KNa2CuO2 in I4mm, (110) surface, ending in half a plane of Na over KCuO2, from the bulk band edges by hybrid DFT (HSE06) => electron affinity -0.64 eV
Al$_4$B$_6$O$_{15}$(11$\bar{2}$0) in R3, top layer B, then O, from the bulk band edges by DFT (r2SCAN) => electron affinity 2.33 eV
BeSiP2 in I-42d, (101) surface, ending in half a plane of P over Be, from the bulk band edges by DFT (r2SCAN) => electron affinity 3.82 eV
ZnBeO$_2$(102) in I$\bar{4}$2d, top layer O, then Zn$_2$Be$_2$O$_2$, from the bulk band edges by hybrid DFT (HSE06) => electron affinity 2.87 eV
Y2FeCrO6 in P21/c, (10-1) surface, ending in 2 O over O, from the bulk band edges by r2SCAN+U => electron affinity 3.29 eV
BiInO$_3$(11$\bar{1}$) in C2/c, top layer O, then BiO, from the bulk band edges by hybrid DFT (HSE06) => electron affinity 3.34 eV
Cd$_3$(BO$_3$)$_2$(001) in Pnnm, top layer Cd, then 2 O, from the bulk band edges by hybrid DFT (HSE06) => electron affinity 2.70 eV
Ba2MnB6O12 in R-3, (10-11) surface, ending in O over O, from the bulk band edges by r2SCAN+U => electron affinity 1.27 eV
ordered Hf$_{0.25}$Zr$_{0.75}$O$_2$(10$\bar{2}$) in P$\bar{1}$, top layer 4 O, then 2 O, from the bulk band edges by hybrid DFT (HSE06) => electron affinity 1.61 eV
C$_3$H$_6$MnN$_4$O$_4$(100) in Pca2$_1$, top layer a half layer of H, then O, from the bulk band edges by hybrid DFT (HSE06) => electron affinity 1.45 eV
Ba3P2 in I-42d, (110) surface, ending in half a plane of P over Ba, from the bulk band edges by hybrid DFT (HSE06) => electron affinity 2.59 eV
Fe$_{11}$O$_{12}$(010) in P$\bar{1}$, top layer O, then Fe$_4$O$_3$, from the bulk band edges by r2SCAN+U => electron affinity 2.96 eV